Relaxed structures from a DFT study of a Si vacancy near the interface of pseudomorphic Si on Si0.75Ge0.25(001)

They can include metastable forms and reference structures, such as a clean host or a free molecule. Learned potentials proposed many of the starting structures, and made any amorphous part.

A periodic cell (Ge30Si209, charge -1, net moment 1 μB), relaxed in r2SCAN:
239
Lattice="12.287 0 0 0 12.287 0 0 0 32.6992" pbc="T T T"
Si 7.973 0.586 0.716
Si 11.652 1.857 0.726
Si 3.057 3.045 0.738
Si 6.729 4.306 0.716
Ge 10.421 5.507 0.741
Si 1.845 6.727 0.738
Si 5.511 7.977 0.74
Ge 0.619 10.391 0.722
Si 4.297 11.658 0.742
Ge 9.183 9.184 0.764
Ge 12.283 0.012 2.114
Si 3.683 1.212 2.104
Ge 7.355 2.445 2.106
Si 11.042 3.653 2.132
Si 2.425 4.875 2.089
Si 6.146 6.135 2.085
Si 1.237 8.541 2.124
Si 4.89 9.811 2.107
Si 8.531 11.06 2.112
Si 9.807 7.326 2.17
Si 1.868 0.603 3.482
Si 5.506 1.792 3.489
Si 9.216 3.034 3.503
Si 0.588 4.298 3.461
Ge 4.286 5.513 3.474
Si 7.948 6.693 3.503
Si 11.679 7.942 3.473
Si 3.059 9.214 3.483
Si 6.715 10.428 3.482
Ge 10.379 11.66 3.515
Si 3.634 7.371 4.84
Si 7.348 8.561 4.791
Si 11.082 9.778 4.809
Si 2.503 11.08 4.841
Si 9.775 1.239 4.91
Ge 1.2 2.448 4.864
Ge 4.889 3.617 4.923
Si 12.267 6.112 4.851
Si 6.124 12.265 4.862
Ge 8.53 4.813 4.964
Si 11.62 1.829 6.247
Si 10.454 5.476 6.244
Si 1.819 6.733 6.207
Ge 5.52 7.928 6.203
Ge 9.237 9.114 6.16
Ge 0.624 10.462 6.198
Si 4.281 11.79 6.247
Si 7.936 0.606 6.254
Si 3.023 3.032 6.297
Si 6.683 4.091 6.452
Si 1.223 8.579 7.546
Ge 8.655 11.016 7.55
Si 0.004 0.031 7.603
Si 11.033 3.656 7.616
Si 2.435 4.915 7.588
Si 6.108 6.061 7.622
Si 9.812 7.289 7.589
Ge 4.939 9.89 7.559
Si 3.798 1.338 7.71
Si 7.235 2.163 7.904
Si 1.871 0.681 8.895
Si 7.966 6.706 8.927
Ge 11.664 7.99 8.95
Ge 3.04 9.253 8.943
Si 6.797 10.498 8.93
Si 9.184 3.019 8.977
Si 0.6 4.303 8.958
Si 4.274 5.468 8.975
Si 10.481 11.686 8.967
Ge 6.35 0.357 9.953
Si 4.899 3.557 10.19
Si 9.886 1.231 10.334
Si 1.285 2.489 10.297
Si 8.548 4.879 10.298
Si 0.021 6.139 10.323
Ge 3.688 7.353 10.334
Ge 7.392 8.61 10.3
Si 11.082 9.867 10.34
Si 2.433 11.15 10.271
Ge 4.384 11.877 11.47
Si 3.101 3.139 11.648
Si 6.683 4.282 11.61
Si 8.044 0.669 11.664
Ge 11.744 1.835 11.684
Ge 10.407 5.569 11.655
Si 1.825 6.762 11.712
Si 5.553 7.979 11.696
Si 9.239 9.265 11.69
Si 0.652 10.475 11.675
Si 3.674 1.297 13
Si 7.395 2.507 13.001
Si 6.153 6.128 13.033
Si 9.795 7.424 13.045
Si 1.264 8.639 13.022
Ge 4.968 9.927 12.968
Si 8.614 11.104 13.034
Ge 11.065 3.711 13.089
Si 2.472 4.937 13.05
Si 0.036 12.265 13.075
Si 1.885 0.599 14.388
Ge 5.54 1.875 14.398
Si 9.174 3.125 14.421
Si 0.66 4.325 14.417
Si 4.312 5.558 14.407
Si 7.975 6.783 14.408
Ge 11.672 8.048 14.399
Si 3.093 9.265 14.38
Si 6.801 10.49 14.417
Si 10.456 11.69 14.399
Si 3.716 7.418 15.748
Si 6.15 0.007 15.793
Ge 9.813 1.256 15.785
Ge 1.261 2.458 15.785
Si 4.927 3.739 15.792
Si 8.596 4.958 15.785
Ge 0.026 6.157 15.81
Si 7.38 8.63 15.767
Si 11.05 9.888 15.801
Si 2.475 11.071 15.772
Si 6.765 4.335 17.148
Si 5.542 8.018 17.13
Si 9.214 9.238 17.142
Si 0.625 10.477 17.137
Si 4.306 11.685 17.141
Si 7.959 0.621 17.172
Si 11.677 1.864 17.173
Si 3.116 3.104 17.166
Si 10.426 5.541 17.165
Si 1.9 6.806 17.154
Si 0.007 0.018 18.512
Si 3.703 1.245 18.505
Si 7.37 2.483 18.507
Si 11.059 3.706 18.517
Si 2.479 4.946 18.508
Si 6.147 6.175 18.501
Si 9.829 7.396 18.505
Si 1.241 8.634 18.501
Si 4.919 9.847 18.503
Si 8.596 11.069 18.515
Si 1.853 0.634 19.86
Si 5.536 1.859 19.869
Si 9.215 3.083 19.866
Si 0.624 4.327 19.856
Si 4.313 5.552 19.869
Si 7.988 6.78 19.863
Si 11.68 8.005 19.853
Si 3.078 9.238 19.864
Si 6.757 10.454 19.869
Si 10.447 11.683 19.862
Si 6.147 0.012 21.223
Si 9.83 1.238 21.219
Si 1.233 2.477 21.212
Si 4.918 3.702 21.222
Si 8.599 4.93 21.216
Si 0.002 6.162 21.215
Si 3.687 7.39 21.221
Si 7.37 8.613 21.226
Si 11.06 9.84 21.217
Si 2.462 11.078 21.22
Si 7.99 0.62 22.578
Si 11.675 1.855 22.569
Si 3.072 3.085 22.574
Si 6.76 4.309 22.577
Si 10.445 5.54 22.57
Si 1.843 6.771 22.575
Si 5.527 7.997 22.58
Si 9.217 9.223 22.576
Si 0.616 10.455 22.572
Si 4.302 11.685 22.578
Si 12.285 0.01 23.928
Si 3.682 1.239 23.931
Si 7.371 2.462 23.931
Si 11.056 3.694 23.927
Si 2.452 4.923 23.93
Si 6.14 6.149 23.933
Si 9.828 7.377 23.93
Si 1.225 8.611 23.931
Si 4.912 9.838 23.933
Si 8.601 11.064 23.934
Si 1.839 0.62 25.286
Si 5.526 1.845 25.285
Si 9.214 3.072 25.285
Si 0.61 4.304 25.287
Si 4.296 5.531 25.286
Si 7.985 6.759 25.286
Si 11.669 7.99 25.287
Si 3.067 9.221 25.286
Si 6.755 10.446 25.288
Si 10.444 11.677 25.288
Si 6.135 -0.001 26.642
Si 9.824 1.229 26.646
Si 1.221 2.459 26.645
Si 4.907 3.685 26.64
Si 8.594 4.911 26.642
Si 12.279 6.144 26.644
Si 3.678 7.374 26.639
Si 7.369 8.599 26.642
Si 11.054 9.83 26.644
Si 2.45 11.061 26.642
Si 7.977 0.608 27.998
Si 11.667 1.839 28.005
Si 3.066 3.069 27.998
Si 6.749 4.293 27.996
Si 10.435 5.521 27.998
Si 1.837 6.757 27.997
Si 5.523 7.98 27.991
Si 9.21 9.212 28
Si 0.61 10.441 27.999
Si 4.292 11.67 28
Si 6.127 6.134 29.347
Si 4.908 9.819 29.346
Si 3.674 1.226 29.357
Si 7.357 2.447 29.354
Si 11.048 3.68 29.362
Si 2.449 4.912 29.352
Si 9.817 7.361 29.351
Si 1.223 8.597 29.356
Si 8.59 11.052 29.357
Si 12.279 12.277 29.359
Si 1.833 0.606 30.715
Si 5.515 1.833 30.717
Si 9.198 3.055 30.71
Si 0.611 4.294 30.712
Si 4.288 5.52 30.712
Si 7.965 6.747 30.7
Si 11.662 7.969 30.702
Si 3.074 9.2 30.71
Si 6.744 10.432 30.708
Si 10.434 11.661 30.714
Si 8.558 4.897 32.048
Si 11.035 9.801 32.05
Si 9.818 1.215 32.074
Si 1.216 2.449 32.073
Si 4.89 3.675 32.073
Si 0.009 6.139 32.066
Si 3.677 7.357 32.078
Si 7.33 8.577 32.058
Si 2.482 11.05 32.056
Si 6.129 12.271 32.069

A periodic cell (Ge30Si209, net moment 2 μB), relaxed in r2SCAN:
239
Lattice="12.287 0 0 0 12.287 0 0 0 32.6992" pbc="T T T"
Si 7.978 0.578 0.706
Si 11.655 1.849 0.715
Si 3.058 3.037 0.728
Si 6.733 4.299 0.707
Ge 10.426 5.499 0.733
Si 1.843 6.715 0.723
Si 5.515 7.97 0.728
Ge 0.621 10.382 0.713
Si 4.3 11.648 0.732
Ge 9.191 9.177 0.75
Ge 12.281 0.005 2.102
Si 3.684 1.202 2.089
Ge 7.363 2.437 2.093
Si 11.049 3.643 2.122
Si 2.425 4.866 2.077
Si 6.152 6.13 2.072
Si 1.231 8.524 2.107
Si 4.893 9.801 2.094
Si 8.54 11.05 2.098
Si 9.816 7.322 2.157
Si 1.869 0.592 3.465
Si 5.51 1.782 3.468
Si 9.223 3.026 3.492
Si 0.594 4.291 3.456
Ge 4.287 5.51 3.453
Si 7.956 6.696 3.484
Si 11.68 7.933 3.47
Si 3.056 9.183 3.455
Si 6.725 10.415 3.462
Ge 10.382 11.652 3.507
Si 12.275 6.103 4.849
Si 3.637 7.356 4.831
Si 7.355 8.556 4.781
Si 11.076 9.77 4.806
Si 2.477 11.041 4.796
Si 6.139 12.256 4.832
Si 9.783 1.234 4.903
Ge 1.204 2.433 4.856
Ge 4.907 3.617 4.891
Ge 8.553 4.823 4.933
Si 7.933 0.608 6.243
Si 11.625 1.822 6.248
Si 10.459 5.477 6.24
Si 1.829 6.718 6.206
Ge 5.527 7.915 6.186
Ge 9.231 9.117 6.162
Ge 0.621 10.443 6.193
Si 4.287 11.687 6.163
Si 3.046 3.043 6.27
Si 6.701 4.126 6.401
Si 3.666 1.188 7.547
Si 1.224 8.563 7.545
Si 12.283 0.012 7.597
Si 11.035 3.655 7.612
Si 2.443 4.896 7.595
Si 6.129 6.066 7.609
Si 9.815 7.291 7.587
Ge 4.94 9.855 7.556
Ge 8.643 11.024 7.552
Si 7.255 2.232 7.831
Si 1.85 0.64 8.924
Si 7.969 6.724 8.929
Ge 3.04 9.232 8.942
Si 6.775 10.52 8.927
Si 9.179 3.032 8.977
Si 0.602 4.296 8.96
Si 4.294 5.474 8.956
Ge 11.665 7.985 8.953
Si 10.471 11.682 8.97
Ge 6.262 0.345 10.003
Si 9.873 1.234 10.328
Si 1.289 2.482 10.296
Si 8.568 4.901 10.302
Si 0.031 6.135 10.326
Ge 3.698 7.343 10.346
Ge 7.387 8.63 10.305
Si 11.077 9.862 10.343
Si 2.427 11.112 10.291
Si 4.93 3.707 10.363
Ge 4.35 11.842 11.522
Si 8.021 0.685 11.656
Ge 11.738 1.83 11.684
Si 3.087 3.112 11.686
Si 6.757 4.331 11.694
Ge 10.422 5.573 11.666
Si 1.832 6.752 11.719
Si 5.56 7.983 11.705
Si 9.236 9.27 11.696
Si 0.64 10.461 11.689
Si 3.671 1.28 13.037
Si 7.408 2.502 13.036
Si 1.265 8.628 13.033
Ge 4.964 9.907 13.001
Si 8.602 11.111 13.03
Ge 11.072 3.709 13.095
Si 2.476 4.936 13.07
Si 6.165 6.163 13.079
Si 9.799 7.428 13.053
Si 0.033 12.261 13.08
Si 1.873 0.594 14.409
Ge 5.543 1.874 14.42
Si 9.19 3.121 14.443
Si 0.661 4.321 14.433
Si 4.316 5.558 14.426
Si 7.994 6.796 14.437
Ge 11.674 8.045 14.41
Si 3.085 9.256 14.4
Si 6.804 10.491 14.43
Si 10.449 11.694 14.4
Si 6.152 0.004 15.808
Ge 9.82 1.252 15.802
Ge 1.26 2.457 15.802
Si 4.93 3.74 15.81
Si 8.603 4.957 15.8
Ge 0.026 6.156 15.822
Si 3.714 7.414 15.767
Si 7.388 8.638 15.788
Si 11.048 9.89 15.804
Si 2.473 11.066 15.787
Si 5.545 8.018 17.142
Si 0.62 10.476 17.146
Si 7.963 0.62 17.185
Si 11.68 1.861 17.191
Si 3.118 3.102 17.178
Si 6.77 4.334 17.161
Si 10.431 5.539 17.179
Si 1.898 6.802 17.168
Si 9.221 9.242 17.157
Si 4.306 11.683 17.152
Si 0.01 0.015 18.524
Si 3.705 1.242 18.515
Si 7.373 2.481 18.517
Si 11.061 3.704 18.53
Si 2.48 4.943 18.519
Si 6.151 6.174 18.511
Si 9.833 7.396 18.515
Si 1.239 8.632 18.51
Si 4.92 9.846 18.513
Si 8.601 11.07 18.528
Si 1.856 0.631 19.869
Si 5.539 1.857 19.877
Si 9.217 3.082 19.876
Si 0.626 4.324 19.867
Si 4.316 5.55 19.876
Si 7.991 6.779 19.871
Si 11.682 8.002 19.863
Si 3.078 9.236 19.871
Si 6.759 10.452 19.877
Si 10.45 11.682 19.874
Si 6.149 0.01 21.229
Si 9.832 1.236 21.228
Si 1.236 2.474 21.22
Si 4.92 3.7 21.227
Si 8.602 4.928 21.223
Si 0.005 6.159 21.223
Si 3.688 7.388 21.226
Si 7.372 8.611 21.233
Si 11.062 9.838 21.225
Si 2.465 11.075 21.227
Si 7.992 0.617 22.583
Si 11.678 1.852 22.575
Si 3.075 3.082 22.579
Si 6.763 4.307 22.581
Si 10.447 5.537 22.575
Si 1.846 6.768 22.58
Si 5.529 7.994 22.584
Si 9.219 9.22 22.581
Si 0.619 10.452 22.578
Si 4.306 11.682 22.582
Si 0 0.006 23.932
Si 3.685 1.236 23.933
Si 7.373 2.459 23.934
Si 11.058 3.691 23.931
Si 2.455 4.92 23.933
Si 6.142 6.146 23.935
Si 9.83 7.374 23.933
Si 1.228 8.607 23.934
Si 4.915 9.835 23.936
Si 8.603 11.06 23.938
Si 1.842 0.616 25.287
Si 5.529 1.841 25.286
Si 9.217 3.068 25.286
Si 0.613 4.3 25.288
Si 4.299 5.527 25.287
Si 7.987 6.754 25.287
Si 11.672 7.986 25.288
Si 3.071 9.217 25.287
Si 6.758 10.441 25.289
Si 10.446 11.673 25.289
Si 9.826 1.224 26.645
Si 1.224 2.454 26.643
Si 4.91 3.68 26.639
Si 8.596 4.907 26.641
Si 12.282 6.14 26.643
Si 3.681 7.369 26.638
Si 7.371 8.595 26.641
Si 11.056 9.826 26.643
Si 2.454 11.057 26.641
Si 6.138 12.282 26.642
Si 7.98 0.603 27.995
Si 11.669 1.833 28.001
Si 3.069 3.063 27.995
Si 6.752 4.287 27.994
Si 10.438 5.515 27.994
Si 1.84 6.751 27.994
Si 5.526 7.974 27.989
Si 9.213 9.207 27.997
Si 0.613 10.435 27.996
Si 4.295 11.664 27.998
Si 2.452 4.905 29.347
Si 6.13 6.128 29.344
Si 9.819 7.355 29.346
Si 4.911 9.813 29.343
Si 3.677 1.22 29.353
Si 7.359 2.441 29.35
Si 11.05 3.673 29.356
Si 1.226 8.591 29.351
Si 8.593 11.047 29.352
Si 12.282 12.272 29.353
Si 1.836 0.598 30.709
Si 5.518 1.826 30.712
Si 9.201 3.049 30.703
Si 0.613 4.285 30.703
Si 4.291 5.513 30.707
Si 7.97 6.74 30.694
Si 11.666 7.962 30.694
Si 3.076 9.193 30.704
Si 6.747 10.426 30.702
Si 10.438 11.656 30.705
Si 8.563 4.89 32.041
Si 7.335 8.57 32.05
Si 11.04 9.795 32.038
Si 2.483 11.043 32.048
Si 9.82 1.208 32.064
Si 1.218 2.441 32.063
Si 4.893 3.668 32.066
Si 0.01 6.129 32.053
Si 3.679 7.349 32.07
Si 6.133 12.264 32.062

A periodic cell (Ge30Si209, charge -2, net moment 2 μB), relaxed in r2SCAN:
239
Lattice="12.287 0 0 0 12.287 0 0 0 32.6992" pbc="T T T"
Si 7.983 0.602 0.717
Si 11.668 1.868 0.724
Si 3.065 3.059 0.739
Si 6.738 4.322 0.718
Ge 10.432 5.523 0.74
Si 1.85 6.745 0.74
Si 5.518 7.995 0.738
Ge 0.632 10.405 0.72
Si 4.306 11.672 0.743
Ge 9.197 9.214 0.75
Ge 0.013 0.024 2.115
Si 3.694 1.226 2.105
Ge 7.368 2.461 2.108
Si 11.059 3.666 2.127
Si 2.434 4.894 2.087
Si 6.156 6.158 2.081
Si 9.827 7.364 2.149
Si 1.248 8.562 2.132
Si 4.901 9.829 2.111
Si 8.541 11.079 2.115
Si 1.883 0.617 3.489
Si 5.516 1.811 3.49
Si 9.236 3.054 3.497
Si 0.602 4.312 3.463
Ge 4.294 5.533 3.47
Si 7.973 6.747 3.47
Si 11.685 7.965 3.478
Si 3.07 9.238 3.493
Si 6.722 10.454 3.489
Ge 10.395 11.678 3.512
Si 12.282 6.131 4.85
Si 3.648 7.391 4.842
Si 7.357 8.588 4.793
Si 11.081 9.798 4.822
Si 6.134 0.006 4.874
Si 9.79 1.252 4.908
Ge 1.222 2.464 4.872
Ge 4.906 3.644 4.917
Ge 8.565 4.881 4.903
Si 2.523 11.104 4.862
Si 11.636 1.84 6.249
Si 10.468 5.498 6.236
Si 1.832 6.748 6.206
Ge 5.528 7.959 6.211
Ge 9.227 9.156 6.183
Ge 0.631 10.476 6.205
Si 7.946 0.659 6.251
Si 3.051 3.038 6.309
Si 4.298 11.824 6.28
Si 6.75 4.175 6.361
Si 0.009 0.038 7.617
Si 11.049 3.672 7.616
Si 2.451 4.925 7.582
Si 6.123 6.08 7.603
Si 9.81 7.305 7.587
Si 1.227 8.586 7.551
Ge 4.951 9.912 7.58
Ge 8.614 11.059 7.58
Si 3.831 1.373 7.767
Si 7.244 2.314 7.786
Si 1.884 0.671 8.907
Si 9.186 3.027 8.94
Si 7.97 6.702 8.929
Si 0.619 4.303 8.951
Si 4.296 5.451 8.963
Ge 11.664 7.99 8.951
Ge 3.045 9.25 8.95
Si 6.773 10.527 8.998
Si 10.472 11.688 8.969
Ge 6.211 0.38 9.998
Si 4.895 3.497 10.143
Si 9.831 1.222 10.322
Si 1.269 2.475 10.299
Si 8.546 4.862 10.284
Si 0.02 6.13 10.32
Ge 3.695 7.334 10.327
Ge 7.382 8.601 10.295
Si 11.065 9.861 10.343
Si 2.429 11.133 10.297
Ge 4.38 11.789 11.534
Si 3.105 3.1 11.637
Si 6.675 4.235 11.585
Ge 10.401 5.552 11.648
Si 7.989 0.614 11.652
Ge 11.708 1.816 11.666
Si 1.829 6.74 11.708
Si 5.553 7.951 11.703
Si 9.226 9.248 11.695
Si 0.638 10.455 11.676
Si 3.66 1.255 13.005
Si 7.39 2.467 12.989
Si 2.474 4.904 13.04
Si 6.147 6.085 13.016
Si 9.788 7.404 13.042
Si 1.259 8.615 13.023
Ge 4.939 9.868 13.012
Si 8.609 11.089 13.04
Ge 11.056 3.692 13.083
Si 0.02 12.251 13.071
Si 1.87 0.582 14.391
Ge 5.53 1.851 14.392
Si 9.162 3.103 14.414
Si 0.656 4.302 14.409
Si 4.308 5.53 14.404
Si 7.966 6.754 14.399
Ge 11.666 8.025 14.398
Si 3.077 9.218 14.409
Si 6.794 10.459 14.422
Si 10.45 11.663 14.403
Ge 9.807 1.237 15.781
Ge 1.25 2.44 15.787
Si 4.921 3.714 15.791
Si 8.59 4.935 15.782
Ge 0.022 6.133 15.807
Si 3.703 7.378 15.763
Si 7.377 8.603 15.766
Si 11.051 9.867 15.804
Si 2.464 11.049 15.774
Si 6.144 12.271 15.79
Si 6.759 4.316 17.146
Si 5.537 7.995 17.131
Si 9.211 9.215 17.141
Si 0.621 10.456 17.143
Si 4.299 11.666 17.139
Si 7.953 0.603 17.169
Si 11.668 1.847 17.175
Si 3.11 3.085 17.166
Si 10.421 5.521 17.162
Si 1.891 6.774 17.165
Si 0.002 0.001 18.512
Si 3.698 1.227 18.504
Si 7.367 2.465 18.505
Si 11.053 3.689 18.519
Si 2.473 4.921 18.516
Si 6.145 6.156 18.502
Si 9.829 7.377 18.505
Si 1.24 8.613 18.504
Si 4.916 9.829 18.5
Si 8.593 11.051 18.511
Si 1.849 0.62 19.86
Si 5.532 1.844 19.868
Si 9.21 3.069 19.867
Si 0.618 4.308 19.861
Si 4.311 5.536 19.87
Si 7.986 6.765 19.863
Si 11.679 7.989 19.854
Si 3.078 9.222 19.865
Si 6.754 10.44 19.866
Si 10.442 11.668 19.861
Si 6.147 0 21.221
Si 9.828 1.225 21.218
Si 1.231 2.462 21.216
Si 4.918 3.689 21.222
Si 8.599 4.917 21.218
Si 0.003 6.149 21.217
Si 3.688 7.377 21.222
Si 7.37 8.601 21.224
Si 11.06 9.828 21.217
Si 2.462 11.065 21.219
Si 7.989 0.611 22.577
Si 11.673 1.844 22.57
Si 3.072 3.076 22.574
Si 6.76 4.301 22.578
Si 10.445 5.53 22.571
Si 1.844 6.762 22.575
Si 5.529 7.987 22.58
Si 9.217 9.215 22.575
Si 0.615 10.446 22.572
Si 4.303 11.676 22.576
Si 0 0.002 23.929
Si 3.685 1.232 23.93
Si 7.374 2.455 23.931
Si 11.058 3.687 23.928
Si 2.456 4.917 23.93
Si 6.143 6.143 23.933
Si 9.83 7.371 23.93
Si 1.228 8.604 23.93
Si 4.915 9.832 23.932
Si 8.603 11.057 23.934
Si 1.842 0.617 25.285
Si 5.529 1.843 25.285
Si 9.216 3.069 25.286
Si 0.613 4.302 25.286
Si 4.299 5.529 25.286
Si 7.988 6.755 25.287
Si 11.672 7.987 25.286
Si 3.071 9.218 25.285
Si 6.758 10.443 25.287
Si 10.445 11.674 25.288
Si 6.141 -0.001 26.642
Si 9.83 1.229 26.646
Si 1.227 2.459 26.643
Si 4.913 3.684 26.64
Si 8.599 4.91 26.642
Si 12.284 6.144 26.643
Si 3.683 7.373 26.638
Si 7.374 8.599 26.641
Si 11.058 9.829 26.643
Si 2.456 11.061 26.641
Si 7.983 0.612 27.997
Si 11.673 1.845 28.003
Si 3.072 3.073 27.997
Si 6.754 4.296 27.997
Si 10.44 5.524 27.998
Si 1.842 6.76 27.996
Si 5.528 7.983 27.99
Si 9.215 9.215 27.999
Si 0.615 10.444 27.997
Si 4.297 11.673 27.998
Si 6.133 6.14 29.348
Si 4.916 9.824 29.345
Si 0.002 -0.001 29.354
Si 3.683 1.231 29.356
Si 7.365 2.452 29.355
Si 11.056 3.686 29.363
Si 2.457 4.918 29.351
Si 9.823 7.367 29.351
Si 1.23 8.602 29.354
Si 8.598 11.059 29.356
Si 1.843 0.614 30.713
Si 5.523 1.842 30.718
Si 9.207 3.065 30.711
Si 0.62 4.304 30.712
Si 4.295 5.53 30.715
Si 7.972 6.757 30.7
Si 11.669 7.98 30.7
Si 3.081 9.209 30.707
Si 6.751 10.442 30.706
Si 10.445 11.676 30.707
Si 8.568 4.91 32.048
Si 11.049 9.821 32.041
Si 9.829 1.226 32.075
Si 1.228 2.459 32.07
Si 4.9 3.686 32.075
Si 0.018 6.152 32.064
Si 3.684 7.37 32.079
Si 7.339 8.591 32.057
Si 2.493 11.06 32.053
Si 6.14 12.282 32.07

A periodic cell (Ge30Si209, charge -4), relaxed in r2SCAN:
239
Lattice="12.287 0 0 0 12.287 0 0 0 32.6992" pbc="T T T"
Si 7.958 0.6 0.717
Si 11.627 1.868 0.735
Si 3.036 3.055 0.738
Si 6.714 4.316 0.718
Si 1.815 6.736 0.727
Si 5.497 7.99 0.729
Ge 0.586 10.407 0.741
Si 4.275 11.671 0.745
Ge 10.401 5.51 0.753
Ge 9.174 9.193 0.763
Ge 12.23 0.029 2.145
Si 3.657 1.223 2.108
Ge 7.338 2.455 2.114
Si 2.391 4.89 2.079
Si 6.133 6.155 2.075
Si 1.204 8.54 2.123
Si 4.872 9.818 2.099
Si 8.522 11.072 2.107
Si 11.01 3.653 2.154
Si 9.786 7.335 2.179
Ge 4.258 5.543 3.438
Si 1.834 0.618 3.484
Si 5.483 1.804 3.488
Si 9.187 3.036 3.54
Si 0.565 4.309 3.467
Si 7.93 6.702 3.51
Si 11.652 7.95 3.491
Si 3.032 9.211 3.464
Si 6.707 10.438 3.458
Ge 10.315 11.699 3.574
Si 3.618 7.383 4.833
Si 7.341 8.584 4.779
Si 11.047 9.793 4.823
Si 2.464 11.067 4.81
Si 6.132 12.266 4.84
Ge 1.151 2.455 4.878
Ge 4.868 3.667 4.88
Si 12.24 6.111 4.869
Si 9.647 1.257 5.019
Ge 8.48 4.82 4.986
Si 1.813 6.728 6.207
Ge 5.512 7.966 6.184
Ge 9.206 9.152 6.183
Ge 0.607 10.467 6.197
Si 4.271 11.745 6.16
Si 11.567 1.84 6.273
Si 3.02 3.045 6.253
Si 10.421 5.467 6.262
Si 7.742 0.73 6.412
Si 6.616 4.098 6.467
Si 1.225 8.582 7.541
Si 0.064 0.059 7.608
Si 3.974 1.337 7.555
Si 2.429 4.901 7.588
Si 6.1 6.104 7.578
Si 9.796 7.302 7.588
Ge 4.956 9.911 7.554
Ge 8.628 11.085 7.556
Si 10.912 3.631 7.667
Si 6.523 2.204 8.18
Si 2.018 0.702 8.853
Si 0.568 4.284 8.938
Si 7.964 6.682 8.925
Ge 11.667 7.989 8.944
Ge 3.058 9.252 8.931
Si 8.948 2.968 8.951
Si 4.296 5.495 8.954
Si 6.814 10.468 8.968
Si 10.506 11.711 8.958
Ge 6.321 0.258 10.049
Si 5.141 3.602 10.084
Si 9.859 1.254 10.301
Si 1.352 2.485 10.254
Si 8.592 4.87 10.297
Si 0.051 6.134 10.31
Ge 3.712 7.357 10.328
Ge 7.408 8.575 10.299
Si 11.089 9.875 10.328
Si 2.466 11.15 10.26
Si 3.247 3.097 11.532
Ge 4.403 11.796 11.523
Ge 11.773 1.821 11.625
Ge 10.446 5.569 11.644
Si 8.065 0.624 11.679
Si 6.761 4.325 11.654
Si 1.861 6.745 11.698
Si 5.578 7.959 11.706
Si 9.256 9.254 11.685
Si 0.674 10.468 11.652
Si 3.713 1.281 12.975
Si 7.432 2.487 12.993
Si 2.557 4.889 12.979
Si 9.826 7.417 13.038
Si 1.293 8.626 13.005
Ge 4.982 9.88 13.002
Si 0.058 12.26 13.049
Ge 11.11 3.693 13.056
Si 6.185 6.133 13.062
Si 8.646 11.083 13.05
Si 1.913 0.594 14.361
Ge 5.572 1.86 14.388
Si 9.217 3.108 14.403
Si 0.725 4.298 14.363
Si 4.338 5.539 14.404
Si 8.016 6.779 14.415
Ge 11.705 8.04 14.388
Si 3.109 9.232 14.392
Si 6.829 10.465 14.426
Si 10.494 11.67 14.396
Ge 9.844 1.241 15.775
Ge 1.29 2.445 15.767
Si 4.954 3.72 15.786
Si 8.633 4.938 15.773
Ge 0.073 6.13 15.773
Si 3.73 7.389 15.754
Si 7.412 8.616 15.777
Si 11.086 9.875 15.8
Si 2.499 11.062 15.756
Si 6.175 12.278 15.787
Si 6.796 4.32 17.137
Si 10.467 5.524 17.143
Si 5.565 7.999 17.126
Si 9.247 9.228 17.142
Si 0.656 10.468 17.134
Si 4.328 11.671 17.132
Si 7.986 0.609 17.163
Si 11.707 1.853 17.163
Si 3.141 3.089 17.158
Si 1.92 6.784 17.154
Si 0.03 0.007 18.505
Si 3.722 1.229 18.498
Si 7.394 2.468 18.498
Si 11.084 3.693 18.508
Si 2.498 4.926 18.505
Si 6.172 6.156 18.494
Si 9.861 7.377 18.492
Si 1.264 8.619 18.495
Si 4.939 9.831 18.494
Si 8.62 11.058 18.51
Si 11.702 7.995 19.848
Si 1.873 0.625 19.857
Si 5.556 1.848 19.86
Si 9.237 3.074 19.858
Si 0.644 4.314 19.855
Si 4.334 5.538 19.862
Si 8.014 6.767 19.852
Si 3.099 9.225 19.859
Si 6.776 10.443 19.86
Si 10.468 11.676 19.858
Si 6.161 0 21.215
Si 9.845 1.229 21.215
Si 1.247 2.465 21.211
Si 4.933 3.689 21.216
Si 8.616 4.918 21.21
Si 0.018 6.152 21.211
Si 3.703 7.377 21.216
Si 7.387 8.6 21.217
Si 11.075 9.83 21.211
Si 2.476 11.065 21.215
Si 8.001 0.614 22.572
Si 11.687 1.849 22.567
Si 3.085 3.078 22.571
Si 6.774 4.303 22.571
Si 10.458 5.535 22.566
Si 1.857 6.764 22.571
Si 5.542 7.989 22.574
Si 9.229 9.218 22.57
Si 0.628 10.449 22.568
Si 4.315 11.679 22.573
Si 0.004 0.001 23.925
Si 3.689 1.23 23.927
Si 7.377 2.455 23.927
Si 11.063 3.688 23.925
Si 2.46 4.916 23.927
Si 6.147 6.142 23.928
Si 9.834 7.371 23.926
Si 1.232 8.603 23.927
Si 4.919 9.83 23.927
Si 8.606 11.056 23.929
Si 1.844 0.617 25.284
Si 5.53 1.844 25.284
Si 9.218 3.072 25.282
Si 0.615 4.302 25.285
Si 4.301 5.53 25.284
Si 7.988 6.758 25.284
Si 11.673 7.989 25.284
Si 3.072 9.219 25.284
Si 6.759 10.445 25.285
Si 10.446 11.675 25.284
Si 9.822 1.227 26.642
Si 1.219 2.455 26.642
Si 4.905 3.682 26.639
Si 8.591 4.909 26.639
Si 12.278 6.142 26.641
Si 3.677 7.371 26.638
Si 7.365 8.598 26.641
Si 11.051 9.828 26.64
Si 2.449 11.058 26.641
Si 6.133 12.284 26.641
Si 7.973 0.613 27.995
Si 11.662 1.841 28.001
Si 3.061 3.071 27.997
Si 6.744 4.296 27.995
Si 10.431 5.523 27.994
Si 1.833 6.758 27.996
Si 5.517 7.985 27.994
Si 9.204 9.217 27.997
Si 0.605 10.443 27.998
Si 4.286 11.674 28.001
Si 6.117 6.136 29.349
Si 9.805 7.364 29.347
Si 3.663 1.227 29.36
Si 7.347 2.45 29.354
Si 11.038 3.681 29.358
Si 2.438 4.912 29.352
Si 1.212 8.598 29.355
Si 4.895 9.823 29.351
Si 8.581 11.057 29.355
Si 12.268 12.28 29.358
Si 1.818 0.612 30.719
Si 5.503 1.841 30.719
Si 9.187 3.064 30.709
Si 0.596 4.296 30.713
Si 4.276 5.525 30.713
Si 7.956 6.755 30.701
Si 11.648 7.974 30.699
Si 3.055 9.21 30.715
Si 6.733 10.444 30.708
Si 10.422 11.67 30.714
Si 8.543 4.904 32.049
Si 11.022 9.807 32.045
Si 9.802 1.224 32.073
Si 1.194 2.453 32.078
Si 4.874 3.681 32.076
Si 12.27 6.14 32.061
Si 3.658 7.362 32.077
Si 7.319 8.589 32.054
Si 2.455 11.058 32.067
Si 6.113 12.28 32.073
